Calculated properties

compound & space group & case & theory & remark & result \\
\hline
anatase TiO₂ co-doped with 2 Sc on Ti and 2 Cl on O sites per 8 formula units & - & lowest-energy configuration found, zero stress, space group P1 & DD-PBE0 on r2SCAN+rVV10 geometries & not checked against measurements & computed VBM–CBM gap 4.31 eV \\
polar Pca2₁ phase of ZrO₂ with 6.25 cat.% Ce & - & (111) epitaxial film, +3% biaxial strain, alloy modeled by one Zr₃₀Ce₂O₆₄ SQS & r2SCAN+rVV10 & not checked against measurements & computed VBM–CBM gap (counting any defect levels) 2.30 eV \\
monoclinic (P21/c) HfO₂ where Al and Ce occupy 12.5% and 6.25% of the cation sites and compensating vacancies occupy 3.12% of the O sites & - & fully relaxed, single Hf₂₆Al₄Ce₂O₆₂ SQS & HSE06 on r2SCAN+rVV10 geometries & not checked against measurements & computed VBM–CBM gap (counting any defect levels) 3.58 eV \\
anatase TiO₂ supercell of 8 formula units with 2 Ti replaced by Er and 1 O vacancy & - & lowest-energy configuration found, zero stress, space group P1 & DD-PBE0 on r2SCAN+rVV10 geometries & not checked against measurements; the anatase cell is probably only metastable; the anatase cell is partly reconstructed; 4f levels left out & computed VBM–CBM gap 4.67 eV \\
Li/P co-substituted wurtzite GaN with cation-site fractions of 4.17% Li and 4.17% P & - & fully relaxed, single Ga₄₄Li₂P₂N₄₈ SQS & HSE & this method missed its lab check & computed VBM–CBM gap (counting any defect levels) 2.96 eV \\
Mg/Ta co-substituted wurtzite AlN with cation-site fractions of 25% Mg and 12.5% Ta & - & (0001)-oriented film at +1% epitaxial strain, biaxial, one Al₃₀Mg₁₂Ta₆N₄₈ special quasirandom structure, uniform switching through the hexagonal layered (h-BN-type) phase & HSE06 on r2SCAN+rVV10 geometries & - & computed VBM–CBM gap (at the transition state) 1.62 eV \\
Hf₀.₅Zr₀.₅O₂:(Ga,Ta) in the polar Pca2₁ phase, on 3.12% and 3.12% of cation sites respectively & - & zero pressure, single Hf₁₅Zr₁₅GaTaO₆₄ SQS realization, uniform (no nucleation or domain walls) switching via Pbcm with through-plane O displacement past the cations & HSE06 on r2SCAN+rVV10 geometries & - & computed VBM–CBM gap (at the transition state) 5.34 eV \\
Sr2ZrO4 & P42/ncm & - & DD-PBE0 on r2SCAN+rVV10 geometries & - & computed VBM–CBM gap 5.59 eV \\
SrTiO₃ with the perovskite structure & - & (110) layer lattice-matched to SrRuO₃ by in-plane strain, space group No. 9, Cc & DD-PBE0 on r2SCAN+rVV10 geometries & not checked against measurements; its symmetry isn't settled & computed VBM–CBM gap 3.45 eV \\
polar orthorhombic (Pca21) HfO₂ & - & coherent with the (101) plane of the polar phase at -3% biaxial strain, in its own most stable orientation & HSE06 on r2SCAN+rVV10 geometries & not checked against measurements & computed VBM–CBM gap 6.13 eV \\
anatase TiO₂ supercell of 8 formula units with 1 Ti replaced by In and 1 Li added interstitially & - & most stable configuration found, cell and ions fully relaxed, Cm symmetry & DD-PBE0 on r2SCAN+rVV10 geometries & not checked against measurements & computed VBM–CBM gap 3.47 eV \\
La/Na co-substituted Sr₃Ti₂O₇ (Ruddlesden-Popper phase, 2 La and 2 Na replacing Sr in 2 f.u.) & - & lowest arrangement found, stress-free, space group Cc & HSE06 on r2SCAN+rVV10 geometries & not checked against measurements & computed VBM–CBM gap 3.87 eV \\
tetragonal P42/nmc ZrO₂ with Be substituting 3.12% of the cation sites and charge-compensating vacancies on 1.56% of the O sites & - & Zr₃₁BeO₆₃ SQS supercell, one configuration, matched to the polar phase's (111) plane at -2% biaxial strain, own lowest-energy orientation & GGA-PBEsol & not checked against measurements & computed VBM–CBM gap (counting any defect levels) 4.03 eV \\
Pca2₁ Hf₀.₅Zr₀.₅O₂ with an uncompensated oxygen-vacancy concentration of 3.12% of the O sublattice & - & zero external stress, single Hf₁₆Zr₁₆O₆₂ SQS cell, lowest-lying free (unconstrained) switching path found, 32-f.u. cell & HSE06 on r2SCAN+rVV10 geometries & - & computed VBM–CBM gap (at the transition state) 2.57 eV \\
polar orthorhombic (Pca21) ZrO2 & - & clamped to the polar phase's (111) plane at +3% biaxial strain, in its own lowest orientation & r²SCAN & not checked against measurements & computed VBM–CBM gap 4.41 eV \\
tetragonal (P42/nmc) ZrO2 with Er on 6.25% of the cation sites and compensating vacancies on 1.56% of the O sites & - & stress-free, one quasi-random Zr30Er2O63 cell & r2SCAN+rVV10 & not checked against measurements; 4f levels left out & computed VBM–CBM gap (counting any defect levels) 4.51 eV \\
HfO₂:Co (9.38 cat%) in the monoclinic P21/c phase with compensating V_O on 4.69% of sites & - & fully relaxed, single Hf₂₉Co₃O₆₁ SQS & HSE & not checked against measurements & computed VBM–CBM gap (counting any defect levels) 4.32 eV \\
HfO₂ + 6.25 at.% La + 6.25 at.% Ta (cation basis), orthorhombic Pbca, antipolar & - & fully relaxed, single Hf₂₈La₂Ta₂O₆₄ SQS & GGA-PBEsol & not checked against measurements & computed VBM–CBM gap (counting any defect levels) 3.59 eV \\
Hf₀.₅Zr₀.₅O₂:(Lu,Ta) in the polar Pca2₁ phase, on 3.12% and 3.12% of cation sites respectively & - & fully relaxed, single Hf₁₅Zr₁₅LuTaO₆₄ SQS & HSE06 on r2SCAN+rVV10 geometries & not checked against measurements & computed VBM–CBM gap (counting any defect levels) 5.34 eV \\
rock-salt GaN co-doped with 25 at.% Zn and 25 at.% Zr (cation basis) & - & fully relaxed, single Ga₂₄Zn₁₂Zr₁₂N₄₈ SQS & HSE06 on r2SCAN+rVV10 geometries & this method missed its lab check & computed VBM–CBM gap (counting any defect levels) 2.58 eV \\
rutile TiO₂ with 2 Ti replaced by Al and 1 oxygen vacancy in a supercell of 8 formula units & - & lowest-energy configuration found, (101) film coherently strained to SnO₂, space group P1 & DD-PBE0 on r2SCAN+rVV10 geometries & not checked against measurements & computed VBM–CBM gap 3.93 eV \\
polar Pca2₁ phase of ZrO₂ with 6.25 cat.% La and compensating vacancies on 1.56% of O sites & - & (001) epitaxial film, +3% biaxial strain, alloy modeled by one Zr₃₀La₂O₆₃ SQS & HSE06 on r2SCAN+rVV10 geometries & not checked against measurements & computed VBM–CBM gap (counting any defect levels) 4.85 eV \\
polar Pca2₁ phase of HfO₂ with 3.12 cat.% Mg and compensating vacancies on 1.56% of O sites & - & Hf₃₁MgO₆₃ SQS supercell, one configuration, matched to the polar phase's (001) plane at +3% biaxial strain, own lowest-energy orientation & r2SCAN+rVV10 & not checked against measurements & computed VBM–CBM gap (counting any defect levels) 4.25 eV \\
monoclinic (P21/c) ZrO2 with La on 12.5% of the cation sites and compensating vacancies on 3.12% of the O sites, with the dopants clustered on neighbouring sites & - & unstrained Zr₂₈La₄O₆₂ supercell & GGA-PBEsol & not checked against measurements; a more distorted form of the stress-free monoclinic phase is lower & computed VBM–CBM gap (counting any defect levels) 3.73 eV \\
magnesium-doped wurtzite BeO (50% of cation sites) & - & fully relaxed, single Be₂₄Mg₂₄O₄₈ SQS & HSE & this method missed its lab check & computed VBM–CBM gap (counting any defect levels) 6.18 eV \\
180° wall between polar domains on the (11-20) plane of wurtzite CdS & - & armchair-type inversion domain boundary, (0001) biaxial strain -3% & HSE06 on r2SCAN+rVV10 geometries & not checked against measurements; small changes of the gap are unreliable & computed VBM–CBM gap (of a single domain, on the supercell's k-mesh) 2.11 eV; computed VBM–CBM gap (with the walls, on the supercell's k-mesh) 2.15 eV; valence band maximum relative to that of a single domain 0.02 eV; conduction band edge relative to a single domain's 0.06 eV \\
single layer of SnS-type SnSe & - & relaxed from an initially polar configuration at a biaxial strain of -4% & DFT-LDA & not checked against measurements; it has no polar well & computed VBM–CBM gap 0.89 eV \\
180° domain wall on the (100) plane of Pca2_1 Hf₀.₅Zr₀.₅O₂ & - & with the tetragonal pattern kept and the polar layers in register, cations ordered in planes that alternate along c & r2SCAN+rVV10 & not checked against measurements & computed VBM–CBM gap (of a single domain, on the supercell's k-mesh) 4.51 eV; computed VBM–CBM gap (with the walls, on the supercell's k-mesh) 4.21 eV; valence band maximum relative to that of a single domain 0.17 eV; conduction band edge relative to a single domain's -0.12 eV \\
polar orthorhombic (Pca21) Hf0.5Zr0.5O2 with Al on 6.25% of the cation sites and compensating vacancies on 1.56% of the O sites & - & clamped to the polar phase's (001) plane at -1% biaxial strain, in its own lowest orientation, one quasi-random Hf15Zr15Al2O63 cell & GGA-PBEsol & not checked against measurements & computed VBM–CBM gap (counting any defect levels) 3.64 eV \\
silicon-doped tetragonal-phase Hf₀.₅Zr₀.₅O₂ (P42/nmc), doping level 6.25% of cation sites & - & Hf₁₅Zr₁₅Si₂O₆₄ SQS supercell, one configuration, matched to the polar phase's (001) plane at -3% biaxial strain, own lowest-energy orientation & DFT-LDA & not checked against measurements; the tetragonal cell is distorted, and is tetragonal only on average & computed VBM–CBM gap (counting any defect levels) 4.06 eV \\
2L-WS₂ on 1L-MoS₂ (AbA CaC AcA stacking, lettered from the bottom) & - & anion positions in capital letters, lowest plane first, strained to remove the lattice mismatch & r2SCAN+rVV10 & not checked against measurements & computed VBM–CBM gap 1.11 eV \\
scandium-doped zinc blende AlN, 8.33 at.% on the cation sublattice & - & fully relaxed, single Al₄₄Sc₄N₄₈ SQS & HSE06 on r2SCAN+rVV10 geometries & this method missed its lab check & computed VBM–CBM gap (counting any defect levels) 4.49 eV \\